Simulation summary

PBEsol gives monoclinic NiMnB2P2 (No. 6) a mean bond length between the Ni site and its 3 nearest neighbours of 2.124 Å.
PBEsol gives Ni<sub>2</sub>ZrGeN<sub>4</sub> (Cm) a mean bond length between the Ni site and its 3 nearest neighbours of 1.850 Å.